First-principles data

Within GGA-PBEsol, dhcp Al (space group P63/mmc) is found to have a near-Fermi-level density of states (DOS, window half-width ≈ 0.2 eV) of 0.401 states/eV per atom and a mean carrier speed at the Fermi energy of 13.01 10⁵ m/s.
Within GGA-PBE, ordered TaW0.5Mo1.5 (space group Amm2, No. 38) (+2.25% shear, axes [001] and [100]) is found to have a near-Fermi-level density of states (DOS, window half-width ≈ 0.2 eV) of 0.514 states/eV per atom, an E_strain of 2.833 meV per atom and a shear stress component of 2.447 GPa.